## NiCuF6 (11-20) (R-3), 9.7 Å film
HSE06 hybrid DFT results
remark: doubtful: the run may have ended in a false, metastable or unconverged electronic or spin state
ionization potential (IP): 10.70 eV

## Ac2SiBr2, neutral Si-on-Br antisite in a sheet, 35-atom cell
HISS results
remark: doubtful
ionization potential (IP): 3.94 eV

## Ca2MnI6, Co substituting for Mn in a sheet, 1 in 4
HSE12s results
ionization potential (IP): 7.26 eV

## FrGaS2 (C2/c), (001) surface, 5.4 Å film
r2SCAN meta-GGA results
ionization potential (IP): 4.97 eV

## Ca2MgS3 (10-10) (P-3m1), 10.1 Å film
PBEsol+D3(BJ) results
ionization potential (IP): 5.12 eV

## Al5PAsSb3 (11-20) (R3m), 6.3 Å film
HSE06 hybrid DFT results
ionization potential (IP): 5.49 eV

## IrSnSe (100) (P21/c), 11.8 Å film
N12-SX results
ionization potential (IP): 4.19 eV

## RbSrSb (100) (P4/nmm), 5.6 Å film
TASK results
ionization potential (IP): 1.91 eV

## FeBiO4 (110) (I41md), 9.7 Å film
DFT (PBEsol) results
ionization potential (IP): 5.59 eV

## CuIrS2 (100) (C2/m), 17.5 Å film
DFT (PBEsol) results
ionization potential (IP): 4.13 eV

## ordered Ga0.8Al0.2Sb (100) (I-4m2), 6.5 Å film
DFT-LDA results
ionization potential (IP): 4.84 eV

## BeGeN2 (I-42d), (110) surface, 5.9 Å film
HSE12 results
ionization potential (IP): 7.01 eV